Simulation summary

tetragonal PbTiO₃, C substituting for O (CO), 2c Wyckoff site, 2 Ti neighbors, mean distance 1.97 Å by r2SCAN => Q_Bader(C), q = +6 2.33 e
rock-salt PbSe, C interstitial defect (Cᵢ) by r2SCAN+rVV10 (remark: this charge state isn't settled) => Q_Bader(C), q = 0 -0.89 e